Calculated properties

tetragonal MoTiC (space group I-4m2) by PW91 -> formation energy per atom -0.4 eV atom⁻¹